| Crystal | System | Theory | Peak displacement of the struck atom (11.9 eV recoil) [Å] | Peak displacement of the struck atom (13.1 eV recoil) [Å] |
|---|---|---|---|---|
| IGZO (InGaZnO4) | O PKA, layered, Ga/Zn-ordered structure, axes b < a < c, bonded to 2 Ga and 2 Zn, 182-atom cell at 0 K, kicked along [0.39 -1 -0.17], 62° from pointing at a bonded neighbour, on a line that passes 0.5 Å from the O atom 4.2 Å ahead | r2SCAN molecular dynamics | 2.46 | 2.68 |